DFT results

NbReSSe3 (P3m1)
functional: LDA+SOC
density of states within about 0.2 eV of the Fermi energy: 0.804 states/eV per atom

Mn3FePd3Ni (Imm2), +3% uniaxial strain along [100]
functional: AM05
remark: not the ground state
density of states within about 0.2 eV of the Fermi energy: 0.858 states/eV per atom
spin polarization near the Fermi level: -64.78 %
maximum site-projected spin moment: 3.711 μB

CrVS4 (P-6m2), -0.75% biaxial strain in the (0001) plane
functional: rev-vdW-DF2
density of states within about 0.2 eV of the Fermi energy: 0.436 states/eV per atom
spin polarization near the Fermi level: -12.56 %
maximum site-projected spin moment: 0.378 μB

Al2AgCu (P-6m2), on the lattice of Co2AgCu
functional: r²SCAN
density of states within about 0.2 eV of the Fermi energy: 0.288 states/eV per atom
average Fermi velocity: 8.737 10⁵ m/s

Ti2TaVSi4 (Pmmm), +1.5% uniaxial strain along [010], other dimensions held
functional: GGA-PBEsol
density of states within about 0.2 eV of the Fermi energy: 0.536 states/eV per atom
energy difference ΔE with respect to the unstrained lattice: 1.883 meV atom⁻¹
uniaxial tensile stress (negative in compression): 2.683 GPa

Cr3MnSi4 (R3), +0.8% biaxial strain in the (0001) plane
functional: LAK
density of states within about 0.2 eV of the Fermi energy: 0.513 states/eV per atom
spin polarization near the Fermi level: 20.04 %

Ti4ZnSnN2 (P-6m2), -1% biaxial strain in the (0001) plane
functional: optB86b-vdW
density of states within about 0.2 eV of the Fermi energy: 0.571 states/eV per atom
energy difference ΔE with respect to the unstrained lattice: 2.614 meV atom⁻¹
mean biaxial stress (tension positive): -2.768 GPa

Ni2In-type Mg2Ge
functional: GGA-PBEsol
density of states within about 0.2 eV of the Fermi energy: 0.322 states/eV per atom